{"compound": "VGaGe", "space_group": "P3_112, no. 151", "method": "MS1", "remark": "doubtful: it includes the strain energy of another functional's geometry", "ΔHf [eV per atom]": -0.21}
{"compound": "SnH3Cl", "space_group": "Cmc2_1, no. 36", "method": "r2SCAN+D3(BJ)", "ΔHf [eV per atom]": -0.17}